{"compound": "CaZrTi2O7", "space_group": "C2", "method": "GGA-PBEsol", "hole effective mass mh* harmonically averaged over directions [m₀]": 1.975, "Voigt–Reuss–Hill shear modulus [GPa]": 37.35, "Hill Young's modulus EH [GPa]": 101.6, "Poisson's ratio (Hill)": 0.361, "vL (polycrystal) [km/s]": 6.823}